Simulation summary

Crystal; Symmetry; Case; Theory; Remark; Result
Li2EuGeS4; I-42m; -; r2SCAN meta-GGA; -; volume 21 Å³/atom
BeAl2SiN4; Pc; -; DD-r²SCANH; -; excess of the least direct gap over the band gap by DD-r2SCANH 0.12 eV
ZrTi2N4; Pnma; -; HSE06 hybrid DFT; -; net magnetic moment 0.0 μB/atom
MnCoB3; Cmcm; -; phonons alone in PBEsol, with the spins held in order, at 300 K; -; "phonon-limited mean free path of electrons at 300 K 3.0 nm; phonon-limited resistivity at 300 K 63.21 μΩ cm"
MgMoN2; P63/mmc; -; r²SCAN+rVV10; -; "shear modulus 206 GPa; Young's modulus 493 GPa"
Mg2Al2Se4S; P-3m1; -; PBEsol, with HSE06's band energies; -; "weighted hole mobility, the mobility times the density-of-states mass to the power 3/2 33 cm²/(V s); hole mobility in the basal plane 39 cm²/(V s)"
Zr5N6; C2/m; -; time-dependent r²SCAN; -; main peak of electron energy loss by TDDFT 22.1 eV
PrGaTe2 (011); P21/m; -; r²SCAN+rVV10; -; surface energy 0.6 J/m2
petzite Ag3AuTe2; -; -; r2SCAN meta-GGA; -; formation energy -0.1 eV/atom
CaGa4O7; C2/c; temperature: 300, mass of: Ca, mass: 10.0; Boltzmann equation in r²SCAN, with Ca's mass set to 10; -; "mean lattice thermal conductivity at 300 K by the Boltzmann equation in r2SCAN, with one element's mass changed 8.03 W/(m K); lattice thermal conductivity in its best direction at 300 K by the Boltzmann equation in r2SCAN, with one element's mass changed 10.83 W/(m K); lattice thermal conductivity in its worst direction at 300 K by the Boltzmann equation in r2SCAN, with one element's mass changed 6.54 W/(m K); ratio of the best direction's lattice thermal conductivity to the worst's at 300 K by the Boltzmann equation in r2SCAN, with one element's mass changed 1.65; mean lattice thermal conductivity with one isotope of each element at 300 K by the Boltzmann equation in r2SCAN, with one element's mass changed 8.08 W/(m K); mean width of the phonons, as a share of their frequency, at 300 K by the Boltzmann equation in r2SCAN, with one element's mass changed 1.28 %"
Sr4Ta6O19; I23; gap: HSE06, wavelength: 589, thickness: 500; r²SCAN with independent particles and HSE06's gap; -; "spread of the onset of absorption between polarisations 0.00 eV; absorption coefficient at 589 nm 0.00 per μm; limiting solar efficiency of a film 500 nm thick 0.0 %; electronic permittivity by independent particles 3.95; Abbe number 30.9"
ZnGeAsP; I212121; -; HSE06+D3; -; calculated band gap 1.7 eV
Pd2HfIn (110); Fm-3m; -; r2SCAN meta-GGA; -; work function 4.2 eV
Mg3TeO6; R-3; -; G0W0 from r²SCAN; -; "complexity factor of the holes by G0W0 3.3; hole mass by G0W0, in the lightest direction 5.77 mₑ; hole mass by G0W0, in the heaviest direction 6.16 mₑ; assured complexity factor of the holes by G0W0 3.3; assured density-of-states mass of the holes by G0W0 9.88 mₑ"
Rb2Mn3Te4; Ibam; -; r2SCAN meta-GGA; -; formation energy -0.9 eV/atom
Ag2MgGeTe4; I-42m; -; r²SCAN+rVV10; -; calculated least direct gap 0.33 eV
NaPdF3; P-1; -; HSE06 hybrid DFT; -; volume 14 Å³/atom
AgIn3P2Te2; P-4m2; -; r²SCAN+rVV10; -; "lattice thermal conductivity along a at 300 K by the Boltzmann equation in r2SCAN 2.46 W/(m K); lattice thermal conductivity along b at 300 K by the Boltzmann equation in r2SCAN 2.46 W/(m K); lattice thermal conductivity along c at 300 K by the Boltzmann equation in r2SCAN 0.99 W/(m K); free path beyond which half of the heat is carried at 300 K by the Boltzmann equation in r2SCAN 14.7 nm; mean lattice thermal conductivity with one isotope of each element at 300 K by the Boltzmann equation in r2SCAN 1.98 W/(m K); share of the heat-carrying phonons' scattering that is by four-phonon collisions at 300 K by the Boltzmann equation in r2SCAN 31.4 %"
SmAsTe; Pnma; -; HSE06 hybrid DFT; 4f levels left out; calculated band gap 0.5 eV
Sr4Pd5PtP6; Immm; -; r2SCAN meta-GGA; -; bulk modulus 102 GPa
ordered Mg0.25Cd0.5Zn0.25Te; I-4; -; HSE06 hybrid DFT; -; "lattice thermal conductivity in its best direction at 300 K by the Boltzmann equation in HSE06 5.45 W/(m K); rise in the lattice thermal conductivity in HSE06 at 300 K with one isotope of each element 1.7 %"
Y2Co2Zn; Immm; -; DFT (PBEsol); -; volume 18 Å³/atom
LaRhGa4Ge2; P4/mmm; -; DFT (PBEsol); -; "logarithmic mean energy of the phonons that couple 9.7 meV; London penetration depth without defects 67 nm; coherence length without defects 338 nm; spread of the superconducting gap over the Fermi surface 25 %; product of λ and the phonons' mean square energy 115 meV²"
PbY2Te4; Pnma; -; HSE06 hybrid DFT; -; "calculated least direct gap 1.90 eV; density 6.21 g/cm³; energy above competing phases 28 meV/atom"
ordered Hg0.5Cd0.5Se0.5S0.5; R3m; -; r²SCAN+rVV10; -; "shear modulus 14 GPa; Young's modulus 39 GPa"
Mg2WO5; Cmcm; -; r2SCAN meta-GGA; -; lattice thermal conductivity in its best direction at 300 K by the Boltzmann equation in r2SCAN 5.42 W/(m K)
CaLaN4; C2; -; r2SCAN meta-GGA; -; net magnetic moment 0.0 μB/atom
ZnBeGe2N4; Pc; temperature: 300; Boltzmann equation in r²SCAN; -; "mean lattice thermal conductivity in r2SCAN at 300 K 43.05 W/(m K); lattice thermal conductivity in its worst direction at 300 K by the Boltzmann equation in r2SCAN 40.41 W/(m K); ratio of the best direction's lattice thermal conductivity to the worst's at 300 K by the Boltzmann equation in r2SCAN 1.12; mean width of the phonons, as a share of their frequency, in r2SCAN at 300 K 0.4 %; share of the lattice thermal conductivity that is tunnelling between modes at 300 K by the Boltzmann equation in r2SCAN 0.35 %"
Ca4Nb2O9; P-3c1; -; r2SCAN meta-GGA; -; "density 4.04 g/cm³; energy above competing phases 11 meV/atom; cohesive energy 6.34 eV/atom"
RuIn3; P42/mnm; -; r²SCAN+rVV10; -; "shear modulus 55 GPa; Young's modulus 140 GPa"
PbCuAsO4; P-1; -; r²SCANh; -; "calculated least direct gap 3.14 eV; calculated band gap with spin-orbit coupling 2.87 eV; density 6.30 g/cm³; energy above competing phases 4 meV/atom"
Gd4Mo4O11; Pbam; -; r²SCAN+U; -; lowest optical vibration at Γ 42 cm⁻¹